DFT results

## PbBi (Cmcm, #63)
optB86b-vdW results
computed band gap: 0.00 eV

## Ca7PdGa16Se16S16 (P2, #3)
r2SCANh results
computed band gap: 1.99 eV

## BiAlGeO6 (P312, #149)
HSE06 results
computed band gap: 1.39 eV

## Mg11ZnSe12 (P3m1, #156)
r2SCAN+rVV10 results
computed band gap: 2.52 eV

## HgAl2TeSe3 (P1, #1)
evGW0 results
computed band gap: 2.72 eV

## PtSi15O32 (C2, #5)
r2SCAN0 results
computed band gap: 6.32 eV

## beta-white P
HSE06 results
computed band gap: 3.76 eV
experiment: band gap 1.9 eV (fibrous red phosphorus)

## SrCaAl4Te8 (P422)
HSE06 results
computed band gap: 2.07 eV

## Si3O6S (P21, #4)
an optimally tuned hybrid results
computed band gap: 4.94 eV

## Mg8GaTe6Se3 (P1, #1)
G0W0 with spin-orbit coupling results
computed band gap: 1.57 eV

## RbW2O6 (Cmmm)
HSE06 results
computed band gap: 0.00 eV

## LaBiMgTiO6 (R3)
HSE06 results
computed band gap: 4.28 eV